DFT results

With HSE06 on r2SCAN+rVV10 geometries, we obtain for a 5-layer stack of InSe in AbbA CaaC BccB CaaC AbbA stacking (site letters run upward through the stack, cations lowercase and anions uppercase) (remark: not checked against measurements) a CBM at Γ vs. vacuum (top surface) of -4.444 eV, a CBM weight on layer 1 from the bottom of 14 %, a CBM weight on layer 2 from the bottom of 23 %, a CBM weight on layer 3 from the bottom of 26 %, a CBM weight on layer 4 from the bottom of 23 % and a CBM weight on layer 5 from the bottom of 14 %.